Relaxed structures from a DFT study of the reaction O-Al(NMe2)2* + NH3 → O-Al(NH2)(NMe2)* + HNMe2 (co-reactant's ligand exchange; following O-H* + Al(NMe2)3 → O-Al(NMe2)2* + HNMe2; the grafted Al is bonded to one O and one OH of the surface) on α-cristobalite SiO2(101) with 4.9 single silanols per nm²

They can include metastable forms, forms that only their symmetry keeps from distorting, and reference structures, such as a clean host or a free molecule. Many lattices were held, and may come from another functional. Learned potentials proposed many of the starting structures, and made any amorphous part.

A slab (1 Al, 4 C, 30 H, 3 N, 64 O and 32 Si atoms), relaxed in r2SCAN+rVV10 with the first 40 atoms held:
134
Lattice="12.8567 0 0 -2.0524 12.6918 0 0 0 25" pbc="T T F"
H 7.08 2.814 6
H 3.353 5.987 6
H -0.375 9.16 6
H 8.755 12.333 6
H 1.73 0.184 6.474
H 10.859 3.357 6.474
H 7.132 6.53 6.474
H 3.405 9.703 6.474
O 5.86 1.102 7.332
O 2.133 4.275 7.332
O 11.262 7.448 7.332
O 7.535 10.621 7.332
Si 6.589 2.542 7.355
Si 2.862 5.715 7.355
Si -0.866 8.888 7.355
Si 8.264 12.061 7.355
Si 2.254 0.295 7.843
O 9.267 0.518 7.774
Si 11.383 3.467 7.843
O 5.539 3.691 7.774
Si 7.656 6.64 7.843
O 1.812 6.864 7.774
Si 3.929 9.813 7.843
O 10.941 10.037 7.774
O 0 2.816 7.898
O 9.129 5.989 7.898
O 5.402 9.162 7.898
O 1.675 12.335 7.898
Si 5.232 0.017 8.345
O 2.383 1.84 8.29
Si 1.505 3.19 8.345
O 11.512 5.013 8.29
Si 10.634 6.363 8.345
O 7.785 8.186 8.29
Si 6.907 9.536 8.345
O 4.058 11.358 8.29
O 7.806 2.577 8.414
O 4.078 5.75 8.414
O 0.351 8.923 8.414
O 9.481 12.096 8.414
Si 1.651 8.064 8.85
Si 10.775 11.238 8.847
Si 9.111 1.722 8.853
O 10.408 2.682 8.865
Si 5.376 4.891 8.862
O 6.681 5.847 8.864
O 2.954 9.02 8.866
O -0.773 12.186 8.868
O 5.227 0.635 9.843
O 1.52 3.862 9.803
O 10.667 7.008 9.822
O 6.951 10.172 9.824
O 1.456 7.473 10.341
O 10.506 10.665 10.332
O 8.968 1.15 10.361
O 5.186 4.335 10.368
O 0.147 2.139 11.224
O 9.192 5.331 11.206
O 5.476 8.5 11.217
Si 4.575 0.424 11.313
Si 0.888 3.59 11.253
Si 9.983 6.744 11.251
Si 6.27 9.912 11.254
O 1.733 11.698 11.301
O -0.188 4.756 11.592
O 8.959 7.947 11.585
O 5.256 11.125 11.577
O 3.593 1.642 11.68
Si 11.043 10.828 11.846
Si 9.437 1.374 11.898
Si 5.638 4.526 11.917
Si 1.921 7.689 11.876
O -0.352 10.167 11.962
O 7.126 3.929 12.146
O 3.398 7.093 12.133
O 10.917 0.799 12.199
O 9.51 2.939 12.285
O 5.775 6.1 12.298
O 2.03 9.25 12.258
O -1.663 12.382 12.27
O 5.779 0.405 12.412
Si 12.49 1.118 12.378
O 2.051 3.667 12.351
Si 8.669 4.314 12.364
O 11.131 6.752 12.393
Si 4.941 7.476 12.365
O 7.416 9.926 12.399
Si 1.157 10.612 12.361
Si -0.396 5.889 12.73
Si 8.739 9.058 12.742
Si 5.065 12.254 12.719
O 8.379 0.567 12.822
O 0.873 6.889 12.819
O 10.011 10.055 12.834
Si 3.314 2.75 12.867
O 4.612 3.753 12.882
O -0.03 1.787 13.833
O 8.911 5.037 13.814
O 5.158 8.219 13.814
O 1.252 11.203 13.832
H 0.921 2.009 13.958
H 9.827 5 14.129
H 6.067 8.177 14.147
H 4.965 10.53 14.125
O -0.737 5.182 14.163
H 8.69 7.391 14.229
O 8.409 8.314 14.157
O 4.876 11.494 14.164
O 2.912 2.127 14.254
H -0.325 4.325 14.327
H 2.412 1.107 15.056
H 1.247 8.643 15.11
H 3.335 11.935 15.208
H 1.016 0.167 15.359
Al 0.967 11.423 15.493
N 1.964 0.297 15.713
H 4.547 1.395 15.786
H -0.253 8.083 15.854
C 0.663 8.667 16.036
N 2.768 12.007 16.066
N 0.365 10.031 16.429
C 4.952 0.714 16.539
H 1.861 0.691 16.643
H 3.344 10.046 16.599
H 6.004 0.95 16.724
H 1.239 8.13 16.809
C 3.385 11.053 17.017
H 4.426 11.329 17.204
H 4.4 0.832 17.475
H -1.36 9.528 17.546
C -0.411 10.079 17.645
H -0.663 11.111 17.917
H 2.825 11.059 17.954
H 0.125 9.635 18.503

A slab (1 Al, 4 C, 30 H, 3 N, 64 O and 32 Si atoms), relaxed in r2SCAN+rVV10 with the first 40 atoms held:
134
Lattice="12.8567 0 0 -2.0524 12.6918 0 0 0 25" pbc="T T F"
H 7.08 2.814 6
H 3.353 5.987 6
H -0.375 9.16 6
H 8.755 12.333 6
H 1.73 0.184 6.474
H 10.859 3.357 6.474
H 7.132 6.53 6.474
H 3.405 9.703 6.474
O 5.86 1.102 7.332
O 2.133 4.275 7.332
O 11.262 7.448 7.332
O 7.535 10.621 7.332
Si 6.589 2.542 7.355
Si 2.862 5.715 7.355
Si -0.866 8.888 7.355
Si 8.264 12.061 7.355
Si 2.254 0.295 7.843
O 9.267 0.518 7.774
Si 11.383 3.467 7.843
O 5.539 3.691 7.774
Si 7.656 6.64 7.843
O 1.812 6.864 7.774
Si 3.929 9.813 7.843
O 10.941 10.037 7.774
O 0 2.816 7.898
O 9.129 5.989 7.898
O 5.402 9.162 7.898
O 1.675 12.335 7.898
Si 5.232 0.017 8.345
O 2.383 1.84 8.29
Si 1.505 3.19 8.345
O 11.512 5.013 8.29
Si 10.634 6.363 8.345
O 7.785 8.186 8.29
Si 6.907 9.536 8.345
O 4.058 11.358 8.29
O 7.806 2.577 8.414
O 4.078 5.75 8.414
O 0.351 8.923 8.414
O 9.481 12.096 8.414
Si 10.772 11.237 8.849
Si 9.106 1.72 8.85
O 10.409 2.674 8.866
Si 5.381 4.895 8.851
O 6.683 5.85 8.865
Si 1.65 8.066 8.856
O 2.955 9.019 8.866
O -0.773 12.185 8.869
O 5.244 0.633 9.841
O 1.544 3.798 9.839
O 10.68 7.006 9.822
O 6.944 10.18 9.822
O 8.904 1.148 10.347
O 10.488 10.667 10.332
O 5.207 4.332 10.354
O 1.462 7.494 10.357
O 9.275 5.274 11.199
O 5.499 8.485 11.206
Si 4.605 0.369 11.303
O 0.137 2.084 11.255
Si 0.907 3.51 11.29
Si 10.025 6.708 11.258
Si 6.286 9.9 11.261
O 1.775 11.642 11.268
O -0.134 4.703 11.628
O 8.971 7.878 11.611
O 5.262 11.089 11.629
O 3.602 1.581 11.675
Si 11.047 10.789 11.844
Si 9.423 1.323 11.871
Si 5.704 4.537 11.883
Si 1.937 7.684 11.895
O -0.342 10.133 11.896
O 10.892 0.687 12.053
O 7.179 3.926 12.115
O 3.423 7.089 12.122
O 9.548 2.88 12.291
O 5.813 6.101 12.285
O 2.022 9.235 12.33
O -1.665 12.334 12.311
O 5.79 0.383 12.411
Si 12.435 1.043 12.374
O 2.06 3.537 12.423
Si 8.731 4.27 12.358
O 11.185 6.724 12.386
Si 4.965 7.472 12.36
O 7.45 9.894 12.386
Si 1.144 10.603 12.353
Si -0.358 5.85 12.749
Si 8.755 9.01 12.749
O 8.383 0.54 12.831
Si 3.418 2.731 12.809
O 4.667 3.755 12.833
O 0.916 6.842 12.833
O 10.041 9.987 12.833
Si 5.066 12.228 12.762
O -0.228 1.728 13.835
O 8.959 4.996 13.807
O 5.176 8.203 13.811
O 1.156 11.283 13.784
H 9.872 4.963 14.134
H 6.086 8.177 14.144
O -0.713 5.139 14.176
O 8.402 8.285 14.167
H 4.911 10.557 14.214
O 4.847 11.522 14.219
O 3.322 2.117 14.3
H -0.357 4.25 14.305
H 8.685 7.364 14.254
H 0.442 1.31 14.425
H 2.556 1.55 14.53
H 0.722 8.764 14.776
H 2.966 12.195 15.247
H -0.847 8.267 15.423
Al 0.598 11.565 15.387
N 1.586 0.38 15.651
C 0.104 8.765 15.678
H 0.65 0.061 15.896
H 2.945 9.953 15.939
N 2.421 11.992 16.091
N -0.107 10.111 16.164
H 1.842 1.024 16.395
H 0.607 8.127 16.426
H 4.293 1.357 16.491
C 3.02 10.764 16.667
H 4.071 10.934 16.912
C 4.614 0.451 17.006
H 10.949 9.66 17.19
H 5.655 0.567 17.322
C -0.916 10.114 17.36
H 2.463 10.478 17.56
H -1.08 11.133 17.726
H 3.994 0.285 17.89
H -0.446 9.542 18.181

A slab (1 Al, 4 C, 30 H, 3 N, 64 O and 32 Si atoms), relaxed in r2SCAN+rVV10 with the first 40 atoms held:
134
Lattice="12.8567 0 0 -2.0524 12.6918 0 0 0 25" pbc="T T F"
H 7.08 2.814 6
H 3.353 5.987 6
H -0.375 9.16 6
H 8.755 12.333 6
H 1.73 0.184 6.474
H 10.859 3.357 6.474
H 7.132 6.53 6.474
H 3.405 9.703 6.474
O 5.86 1.102 7.332
O 2.133 4.275 7.332
O 11.262 7.448 7.332
O 7.535 10.621 7.332
Si 6.589 2.542 7.355
Si 2.862 5.715 7.355
Si -0.866 8.888 7.355
Si 8.264 12.061 7.355
Si 2.254 0.295 7.843
O 9.267 0.518 7.774
Si 11.383 3.467 7.843
O 5.539 3.691 7.774
Si 7.656 6.64 7.843
O 1.812 6.864 7.774
Si 3.929 9.813 7.843
O 10.941 10.037 7.774
O 0 2.816 7.898
O 9.129 5.989 7.898
O 5.402 9.162 7.898
O 1.675 12.335 7.898
Si 5.232 0.017 8.345
O 2.383 1.84 8.29
Si 1.505 3.19 8.345
O 11.512 5.013 8.29
Si 10.634 6.363 8.345
O 7.785 8.186 8.29
Si 6.907 9.536 8.345
O 4.058 11.358 8.29
O 7.806 2.577 8.414
O 4.078 5.75 8.414
O 0.351 8.923 8.414
O 9.481 12.096 8.414
Si 10.773 11.236 8.846
Si 9.108 1.719 8.854
O 10.408 2.677 8.865
Si 5.381 4.895 8.851
O 6.683 5.85 8.865
Si 1.651 8.066 8.856
O 2.956 9.019 8.865
O -0.775 12.187 8.869
O 5.242 0.642 9.838
O 1.525 3.81 9.833
O 10.678 7.009 9.821
O 6.936 10.186 9.82
O 10.497 10.637 10.318
O 8.937 1.146 10.356
O 5.204 4.335 10.357
O 1.463 7.498 10.358
O 9.257 5.3 11.206
O 5.49 8.502 11.213
Si 4.592 0.387 11.297
O 0.094 2.14 11.289
Si 0.878 3.557 11.285
Si 10.012 6.732 11.256
Si 6.278 9.916 11.261
O 1.752 11.669 11.258
O -0.142 4.766 11.617
O 8.962 7.91 11.595
O 5.255 11.111 11.623
O 3.59 1.607 11.66
Si 11.054 10.792 11.826
Si 9.432 1.34 11.889
Si 5.7 4.551 11.884
Si 1.937 7.71 11.895
O -0.337 10.138 11.916
O 10.897 0.716 12.136
O 7.172 3.938 12.124
O 3.416 7.099 12.126
O -1.654 12.348 12.235
O 9.544 2.903 12.285
O 5.805 6.114 12.283
O 2.043 9.266 12.303
O 5.773 0.401 12.412
Si 12.459 1.054 12.397
O 2.053 3.597 12.395
Si 8.724 4.29 12.363
O 11.163 6.759 12.393
Si 4.957 7.487 12.366
O 7.444 9.922 12.383
Si 1.15 10.623 12.358
Si 8.749 9.036 12.741
O 8.367 0.567 12.832
Si 3.392 2.772 12.772
O 4.662 3.764 12.838
Si -0.368 5.901 12.751
O 0.901 6.895 12.839
O 10.037 10.014 12.826
Si 5.056 12.248 12.757
O 8.952 5.007 13.814
O 5.166 8.214 13.816
O 1.181 11.306 13.784
O -0.072 1.67 13.863
H 9.861 4.97 14.148
O -0.724 5.189 14.176
H 6.071 8.189 14.161
O 8.396 8.312 14.158
H 4.856 10.581 14.231
O 4.841 11.548 14.22
O 3.244 2.154 14.271
H 8.705 7.404 14.269
H 0.519 1.119 14.444
H 2.475 1.578 14.448
H -0.272 4.36 14.378
H -1.808 11.28 15.011
H 1.951 9.041 15.07
H 4.473 1.024 15.266
H 3.332 12.336 15.291
Al 0.927 11.69 15.441
N 1.514 0.146 15.703
N 4.584 0.116 15.732
C -1.76 12.013 15.822
H 10.19 12.631 15.765
H 0.829 8.172 16.128
C 1.574 8.985 16.095
N 1.012 10.254 16.51
H 4.828 0.279 16.704
H 0.681 1.794 16.75
H 2.414 8.675 16.74
C 1.541 1.112 16.805
H 2.444 1.728 16.761
H -1.795 11.463 16.773
H 1.5 0.632 17.796
C 0.535 10.201 17.871
H -0.265 9.453 18.006
H 0.13 11.169 18.185
H 1.337 9.937 18.583

A slab (1 Al, 4 C, 30 H, 3 N, 64 O and 32 Si atoms), relaxed in r2SCAN+rVV10 with the first 40 atoms held:
134
Lattice="12.8567 0 0 -2.0524 12.6918 0 0 0 25" pbc="T T F"
H 7.08 2.814 6
H 3.353 5.987 6
H -0.375 9.16 6
H 8.755 12.333 6
H 1.73 0.184 6.474
H 10.859 3.357 6.474
H 7.132 6.53 6.474
H 3.405 9.703 6.474
O 5.86 1.102 7.332
O 2.133 4.275 7.332
O 11.262 7.448 7.332
O 7.535 10.621 7.332
Si 6.589 2.542 7.355
Si 2.862 5.715 7.355
Si -0.866 8.888 7.355
Si 8.264 12.061 7.355
Si 2.254 0.295 7.843
O 9.267 0.518 7.774
Si 11.383 3.467 7.843
O 5.539 3.691 7.774
Si 7.656 6.64 7.843
O 1.812 6.864 7.774
Si 3.929 9.813 7.843
O 10.941 10.037 7.774
O 0 2.816 7.898
O 9.129 5.989 7.898
O 5.402 9.162 7.898
O 1.675 12.335 7.898
Si 5.232 0.017 8.345
O 2.383 1.84 8.29
Si 1.505 3.19 8.345
O 11.512 5.013 8.29
Si 10.634 6.363 8.345
O 7.785 8.186 8.29
Si 6.907 9.536 8.345
O 4.058 11.358 8.29
O 7.806 2.577 8.414
O 4.078 5.75 8.414
O 0.351 8.923 8.414
O 9.481 12.096 8.414
Si 9.106 1.719 8.85
Si 5.38 4.891 8.849
Si 10.776 11.236 8.849
O 10.41 2.675 8.866
O 6.681 5.848 8.866
Si 1.653 8.066 8.856
O 2.955 9.021 8.864
O -0.778 12.194 8.867
O 5.248 0.657 9.832
O 1.508 3.818 9.829
O 10.675 7.015 9.818
O 6.918 10.191 9.82
O 8.918 1.142 10.346
O 5.205 4.291 10.341
O 10.539 10.646 10.332
O 1.483 7.488 10.356
O 9.269 5.313 11.219
O 5.499 8.516 11.238
O 1.728 11.699 11.227
Si 4.596 0.401 11.289
O 0.098 2.182 11.345
Si 0.876 3.603 11.29
Si 10.011 6.753 11.258
Si 6.27 9.939 11.274
O -0.136 4.811 11.629
O 8.962 7.93 11.596
O 5.247 11.128 11.645
O 3.596 1.631 11.65
Si 11.073 10.81 11.85
Si 9.408 1.335 11.875
Si 5.723 4.526 11.858
Si 1.972 7.728 11.886
O -0.313 10.182 11.996
O 10.876 0.688 12.097
O 7.193 3.91 12.102
O 3.437 7.098 12.142
O 5.83 6.093 12.198
O -1.663 12.377 12.25
O 9.569 2.898 12.261
O 2.076 9.291 12.255
O 5.757 0.392 12.419
Si 12.419 1.062 12.378
O 2.071 3.651 12.378
Si 8.74 4.28 12.357
O 11.167 6.8 12.391
Si 4.992 7.465 12.369
O 7.457 9.953 12.374
Si 1.199 10.655 12.364
Si 3.397 2.801 12.748
Si 8.751 9.063 12.739
O 8.353 0.586 12.833
O 4.691 3.755 12.841
Si -0.359 5.959 12.754
O 0.918 6.942 12.841
O 10.044 10.033 12.832
Si 5.046 12.246 12.805
O 8.954 4.974 13.82
O 5.232 8.083 13.847
O 1.32 11.348 13.783
O -0.159 1.702 13.866
H 9.865 4.961 14.149
H 6.149 8.237 14.119
O 3.152 2.192 14.248
O -0.72 5.269 14.189
O 8.397 8.345 14.159
H 8.71 7.441 14.284
O 4.926 11.637 14.288
H 2.256 1.85 14.378
H -0.186 4.518 14.466
H 12.499 1.129 14.615
H 4.269 10.937 14.603
H 1.951 8.696 14.854
H -1.002 11.888 14.876
H 4.368 1.134 15.152
H 5.778 0.252 15.295
H 3.5 8.124 15.478
Al 1.769 11.389 15.453
N 4.834 0.377 15.671
C 2.66 8.796 15.68
N 3.112 10.184 15.804
C -1.036 11.739 15.961
H -1.736 10.909 16.155
H -1.49 12.641 16.425
N 0.286 11.476 16.471
H 4.912 0.679 16.637
H 2.152 8.45 16.596
H 4.917 9.661 16.768
C 4.034 10.297 16.925
H 4.399 11.323 17.036
H 3.582 9.99 17.883
C 0.28 11.197 17.887
H -0.366 10.339 18.138
H 1.289 10.954 18.239
H -0.081 12.052 18.487

A slab (1 Al, 4 C, 30 H, 3 N, 64 O and 32 Si atoms), relaxed in r2SCAN+rVV10 with the first 40 atoms held:
134
Lattice="12.8567 0 0 -2.0524 12.6918 0 0 0 25" pbc="T T F"
H 7.08 2.814 6
H 3.353 5.987 6
H -0.375 9.16 6
H 8.755 12.333 6
H 1.73 0.184 6.474
H 10.859 3.357 6.474
H 7.132 6.53 6.474
H 3.405 9.703 6.474
O 5.86 1.102 7.332
O 2.133 4.275 7.332
O 11.262 7.448 7.332
O 7.535 10.621 7.332
Si 6.589 2.542 7.355
Si 2.862 5.715 7.355
Si -0.866 8.888 7.355
Si 8.264 12.061 7.355
Si 2.254 0.295 7.843
O 9.267 0.518 7.774
Si 11.383 3.467 7.843
O 5.539 3.691 7.774
Si 7.656 6.64 7.843
O 1.812 6.864 7.774
Si 3.929 9.813 7.843
O 10.941 10.037 7.774
O 0 2.816 7.898
O 9.129 5.989 7.898
O 5.402 9.162 7.898
O 1.675 12.335 7.898
Si 5.232 0.017 8.345
O 2.383 1.84 8.29
Si 1.505 3.19 8.345
O 11.512 5.013 8.29
Si 10.634 6.363 8.345
O 7.785 8.186 8.29
Si 6.907 9.536 8.345
O 4.058 11.358 8.29
O 7.806 2.577 8.414
O 4.078 5.75 8.414
O 0.351 8.923 8.414
O 9.481 12.096 8.414
Si 9.111 1.723 8.842
Si 10.779 11.238 8.85
O 10.408 2.681 8.864
Si 5.377 4.89 8.854
O 6.678 5.849 8.865
Si 1.649 8.065 8.857
O 2.956 9.017 8.866
O -0.773 12.192 8.865
O 5.256 0.62 9.845
O 1.539 3.85 9.813
O 10.662 7.018 9.818
O 6.894 10.162 9.837
O 8.953 1.139 10.337
O 5.194 4.29 10.344
O 10.549 10.668 10.34
O 1.444 7.495 10.356
O 0.138 2.143 11.218
O 9.149 5.39 11.204
Si 4.594 0.373 11.298
Si 0.881 3.583 11.255
Si 9.975 6.781 11.251
O 5.445 8.542 11.32
Si 6.248 9.949 11.299
O 1.761 11.653 11.3
O 3.585 1.596 11.617
O -0.17 4.761 11.591
O 8.978 8.001 11.593
O 5.263 11.182 11.658
Si 9.465 1.415 11.846
Si 5.672 4.502 11.879
Si 1.909 7.684 11.898
Si 11.077 10.853 11.86
O -0.326 10.187 12.025
O 10.916 0.779 12.132
O 7.151 3.903 12.131
O 3.38 7.049 12.121
O 9.582 2.987 12.178
O 5.778 6.077 12.223
Si 8.692 4.326 12.343
O 2.04 9.233 12.322
O -1.63 12.414 12.255
O 5.757 0.415 12.435
Si 12.476 1.116 12.367
O 2.049 3.623 12.373
O 11.129 6.753 12.386
Si 4.919 7.433 12.385
O 7.423 9.971 12.41
Si 1.189 10.619 12.429
Si 3.347 2.73 12.749
Si -0.409 5.883 12.738
O 8.391 0.687 12.808
O 4.633 3.714 12.84
O 0.863 6.873 12.835
Si 8.748 9.111 12.75
O 10.011 10.113 12.831
Si 5.092 12.355 12.76
O -0.143 1.81 13.824
O 8.93 4.984 13.814
O 5.08 8.014 13.902
O 1.336 11.283 13.868
H 9.845 4.959 14.134
O -0.776 5.145 14.146
H 0.771 1.782 14.152
O 2.946 2.035 14.165
H 5.989 8.146 14.206
O 8.403 8.393 14.171
H -0.413 4.261 14.288
O 5.012 11.735 14.276
H 3.333 1.181 14.397
H 8.823 7.546 14.361
H -1.349 8.441 14.703
H 5.795 11.919 14.803
H 3.392 8.996 14.945
H -1.347 10.185 14.99
H 3.898 10.526 15.132
C -1.067 9.223 15.432
N 3.235 9.834 15.505
Al 1.413 10.603 15.491
H 5.013 0.34 15.747
H 0.479 7.072 15.752
N 0.339 9.186 15.753
H 11.15 9.076 16.322
C 0.695 7.942 16.393
H 3.534 9.617 16.452
H 1.762 7.906 16.638
C 4.413 0.357 16.667
H 3.881 1.324 16.699
N 1.461 11.92 16.721
H 0.145 7.785 17.338
H 5.125 0.37 17.513
H 0.004 11.055 17.949
C 0.654 11.934 17.919
H 2.064 0.138 17.976
H 1.269 11.927 18.837

A slab (1 Al, 4 C, 30 H, 3 N, 64 O and 32 Si atoms), relaxed in r2SCAN+rVV10 with the first 40 atoms held:
134
Lattice="12.8567 0 0 -2.0524 12.6918 0 0 0 25" pbc="T T F"
H 7.08 2.814 6
H 3.353 5.987 6
H -0.375 9.16 6
H 8.755 12.333 6
H 1.73 0.184 6.474
H 10.859 3.357 6.474
H 7.132 6.53 6.474
H 3.405 9.703 6.474
O 5.86 1.102 7.332
O 2.133 4.275 7.332
O 11.262 7.448 7.332
O 7.535 10.621 7.332
Si 6.589 2.542 7.355
Si 2.862 5.715 7.355
Si -0.866 8.888 7.355
Si 8.264 12.061 7.355
Si 2.254 0.294 7.843
O 9.266 0.518 7.774
Si 11.383 3.467 7.843
O 5.539 3.691 7.774
Si 7.656 6.64 7.843
O 1.812 6.864 7.774
Si 3.929 9.813 7.843
O 10.942 10.037 7.774
O 0 2.816 7.898
O 9.129 5.989 7.898
O 5.402 9.162 7.898
O 1.675 12.335 7.898
Si 5.232 0.017 8.345
O 2.383 1.84 8.29
Si 1.505 3.19 8.345
O 11.512 5.013 8.29
Si 10.634 6.363 8.345
O 7.785 8.186 8.29
Si 6.907 9.536 8.345
O 4.058 11.358 8.29
O 7.806 2.577 8.414
O 4.078 5.75 8.414
O 0.351 8.923 8.414
O 9.48 12.096 8.414
Si 1.645 8.063 8.842
Si 10.781 11.236 8.848
Si 9.108 1.721 8.851
O 10.409 2.674 8.867
Si 5.38 4.898 8.864
O 6.684 5.85 8.863
O 2.953 9.016 8.868
O -0.776 12.195 8.865
O 5.259 0.676 9.818
O 1.522 3.808 9.841
O 10.651 7.022 9.815
O 6.951 10.145 9.839
O 1.394 7.44 10.307
O 10.587 10.624 10.327
O 8.925 1.146 10.357
O 5.207 4.395 10.393
Si 4.548 0.422 11.24
O 9.21 5.351 11.227
O 1.72 11.701 11.18
O 0.057 2.205 11.312
Si 0.871 3.606 11.307
Si 9.991 6.773 11.26
O 5.479 8.498 11.285
Si 6.307 9.883 11.289
O 3.575 1.643 11.613
O -0.11 4.843 11.636
O 8.965 7.973 11.609
O 5.29 11.122 11.587
Si 1.912 7.678 11.815
Si 11.092 10.854 11.848
Si 9.427 1.378 11.882
Si 5.664 4.598 11.941
O 3.37 7.013 12.007
O 2.102 9.252 12.11
O -0.3 10.218 12.077
O 10.875 0.74 12.154
O 7.143 3.995 12.183
O -1.632 12.43 12.161
O 9.503 2.936 12.265
Si 1.249 10.618 12.31
O 5.737 0.417 12.362
Si 12.436 1.095 12.397
O 2.04 3.592 12.432
Si 8.702 4.335 12.389
O 5.737 6.146 12.418
O 11.148 6.788 12.38
Si 4.854 7.505 12.419
O 7.439 9.923 12.44
Si 5.043 12.307 12.629
O 8.349 0.589 12.829
Si 3.371 2.741 12.796
Si -0.383 5.958 12.793
O 0.887 6.976 12.847
Si 8.794 9.081 12.787
O 10.03 10.124 12.82
O 4.632 3.756 12.859
O 1.586 11.219 13.744
O 8.963 5.018 13.845
O 4.916 8.27 13.844
O -0.201 1.63 13.911
O 4.657 11.541 14.091
H 0.717 1.68 14.211
O 3.1 2.043 14.227
H 9.879 5.006 14.168
O -0.699 5.305 14.227
O 8.655 8.388 14.239
H 5.118 10.693 14.228
H 8.591 7.426 14.273
H 4.166 8.724 14.318
H 3.741 1.359 14.63
H 0.1 4.962 14.737
Al 2.892 11.394 14.848
H 2.26 5.266 14.868
H 1.41 8.882 15.077
H 6.526 1.296 15.218
H 2.027 3.711 15.284
N 1.652 4.65 15.402
N 3.26 9.755 15.602
N 4.698 0.333 15.665
H 2.556 7.774 15.852
C 2.176 8.808 15.853
C 5.797 1.223 16.03
H 5.42 2.238 16.219
H 1.76 4.903 16.379
H 0.805 12.34 16.444
H 5.093 10.357 16.485
C 3.696 0.291 16.734
H 4.706 8.647 16.687
C 4.269 9.654 16.655
H 1.693 8.971 16.829
H 6.33 0.897 16.937
H 3.288 1.294 16.925
H 3.856 9.868 17.653
H 2.054 12.609 17.686

A slab (1 Al, 4 C, 27 H, 2 N, 64 O and 32 Si atoms), relaxed in r2SCAN+rVV10 with the first 40 atoms held:
130
Lattice="12.8567 0 0 -2.0524 12.6918 0 0 0 25" pbc="T T F"
H 7.08 2.814 6
H 3.353 5.987 6
H -0.375 9.16 6
H 8.755 12.333 6
H 1.73 0.184 6.474
H 10.859 3.357 6.474
H 7.132 6.53 6.474
H 3.405 9.703 6.474
O 5.86 1.102 7.332
O 2.133 4.275 7.332
O 11.262 7.448 7.332
O 7.535 10.621 7.332
Si 6.589 2.542 7.355
Si 2.862 5.715 7.355
Si -0.866 8.888 7.355
Si 8.264 12.061 7.355
Si 2.254 0.295 7.843
O 9.267 0.518 7.774
Si 11.383 3.467 7.843
O 5.539 3.691 7.774
Si 7.656 6.64 7.843
O 1.812 6.864 7.774
Si 3.929 9.813 7.843
O 10.941 10.037 7.774
O 0 2.816 7.898
O 9.129 5.989 7.898
O 5.402 9.162 7.898
O 1.675 12.335 7.898
Si 5.232 0.017 8.345
O 2.383 1.84 8.29
Si 1.505 3.19 8.345
O 11.512 5.013 8.29
Si 10.634 6.363 8.345
O 7.785 8.186 8.29
Si 6.907 9.536 8.345
O 4.058 11.358 8.29
O 7.806 2.577 8.414
O 4.078 5.75 8.414
O 0.351 8.923 8.414
O 9.481 12.096 8.414
Si 9.108 1.72 8.854
O 10.407 2.677 8.866
Si 5.378 4.893 8.855
O 6.681 5.849 8.864
Si 1.651 8.063 8.852
O 2.953 9.021 8.865
Si 10.782 11.236 8.854
O -0.776 12.195 8.864
O 5.23 0.681 9.813
O 1.517 3.837 9.82
O 10.65 7.006 9.823
O 6.915 10.189 9.822
O 1.463 7.461 10.337
O 10.593 10.646 10.346
O 8.938 1.146 10.362
O 5.193 4.33 10.358
Si 4.51 0.475 11.241
O 9.166 5.367 11.241
O 5.448 8.53 11.231
O 1.685 11.748 11.225
O 0.039 2.208 11.256
Si 0.84 3.62 11.264
Si 9.965 6.779 11.26
Si 6.246 9.935 11.261
O 3.536 1.706 11.58
O -0.176 4.843 11.57
O 8.951 7.996 11.579
O 5.217 11.142 11.61
Si 9.405 1.383 11.899
Si 5.639 4.551 11.902
Si 1.92 7.724 11.87
Si 11.07 10.876 11.881
O -0.322 10.267 12.15
O 10.865 0.788 12.212
O 7.112 3.942 12.17
O 3.387 7.111 12.155
O 2.051 9.299 12.169
O -1.681 12.45 12.214
O 5.716 0.498 12.344
O 9.484 2.948 12.268
O 5.769 6.122 12.269
Si 12.432 1.147 12.4
O 1.986 3.659 12.398
Si 8.658 4.331 12.387
O 11.114 6.8 12.399
Si 4.931 7.496 12.381
O 7.401 9.975 12.392
Si 1.229 10.681 12.38
Si -0.404 5.951 12.733
Si 8.73 9.111 12.737
Si 4.981 12.335 12.657
O 8.323 0.584 12.829
Si 3.3 2.784 12.79
O 4.585 3.782 12.848
O 0.854 6.965 12.826
O 9.998 10.108 12.829
O 8.906 5.014 13.848
O 5.171 8.212 13.83
O 1.575 11.306 13.798
O -0.122 1.787 13.864
H 0.811 1.771 14.142
O -0.746 5.218 14.148
O 4.532 11.636 14.124
O 2.968 2.07 14.181
H 9.82 4.977 14.169
H 6.077 8.161 14.17
O 8.373 8.382 14.151
H -0.297 4.387 14.343
H 8.757 7.512 14.314
H 4.895 10.763 14.356
H 6.292 1.678 14.634
H 3.674 1.455 14.685
Al 2.767 11.668 14.989
H 1.799 8.946 15.182
N 4.668 0.719 15.596
C 5.798 1.652 15.608
H 5.444 2.671 15.813
H 3.171 8.23 16.04
C 2.417 9.032 16.08
N 3.03 10.343 16.156
H 6.55 1.399 16.37
H 3.063 0.14 16.847
C 3.92 0.819 16.859
H 1.77 8.832 16.949
H 3.537 1.839 16.992
H 4.639 9.76 17.413
C 3.827 10.504 17.353
H 4.291 11.497 17.384
H 4.538 0.572 17.733
H 3.227 10.394 18.272
